Q: What does SevenNet-l3i5 (machine-learned potential) give for CaLaPdZn2 (Imm2, no. 44) (+1.2% biaxial strain in the (100) plane)?
A: The lowest q = 0 optical phonon frequency ν_opt (minus sign if imaginary) is 57.06 1/cm.

Q: What does r2SCAN give for CsAuBr6 (R-3, no. 148) (remark: without LO-TO splitting)?
A: The highest optical phonon frequency at Γ is 219 1/cm.

Task: estimate the vdW-DF2 result for CuPSe (Pmn2_1, no. 31).
Answer: cell volume per atom 21.0 Å^3/atom

Task: estimate the PBEsol result for CuPdAs (F-43m, no. 216).
Answer: cell volume per atom 15.8 Å^3/atom

Q: What does SevenNet-0+D3(BJ) (machine-learned potential) give for PNO2F6 (Cmmm, no. 65) (at 1.5 GPa)?
A: The cell volume per atom is 11.7 Å^3/atom.

Q: What does r2SCAN give for CaMgC3 (Pmn2_1, no. 31)?
A: The ΔEf is -0.14 eV per atom.

Q: What does TM give for TiTaZnC (R3m)?
A: The cell volume per atom is 13.8 Å^3/atom.

Q: What does PBEsol give for LaAgCdSb2 (P3m1, no. 156)?
A: The cell volume per atom is 27.5 Å^3/atom.

Q: What does PBEsol give for Hf3NbCN3 (Pmm2)?
A: The cell volume per atom is 11.4 Å^3/atom.

Q: What does PBEsol give for scheelite-type calcium wolframate?
A: The ε∞ (isotropic average) is 3.930, the polarization-averaged long-wavelength refractive index is 1.982 and the optical birefringence (extraordinary minus ordinary) is 0.021.
In the lab, it shows an electronic permittivity of 3.4 (in the basal plane), a refractive index of 1.9263 (tetragonal, at 589 nm, 302 K) and a size of the birefringence of 0.017 (scheelite, at 589 nm).

Q: What does r²SCAN+D3(BJ) give for GaAl4P4N (P1)?
A: The calculated band-gap energy is 1.88 eV.

Q: What does vdW-DF-cx give for In3Al5P6Bi2 (R3m)?
A: The DOS within ~0.4 eV of EF is 0.145 states/eV per atom.

Q: What does r2SCAN give for Zr3As2O3 (Cmcm, no. 63)?
A: The density is 5.277 g/cm³, the mean nearest-neighbor separation is 2.207 angstrom, the cell parameter a is 5.274 angstrom, the b-axis lattice constant is 10.59 angstrom, the c lattice constant is 10.63 angstrom and the ⟨d⟩ from the As site to its 4 NNs is 2.676 angstrom.

Q: What does r2SCAN give for γ''-NbNi3?
A: The DOS within ~0.2 eV of EF is 0.396 states/eV per atom and the average vF is 4.212 10⁵ m/s.

Q: What does PET-OMAD-S (machine-learned potential) give for tungsten(VI) sulfide (WS3) (Im-3, no. 204) (remark: without LO-TO splitting)?
A: The highest optical phonon frequency at Γ is 445 1/cm.

Q: What does mTASK give for CsLi2As (Pmmn) (remark: doubtful)?
A: The hole eff. mass (directional harmonic avg.) is 0.652 m_e.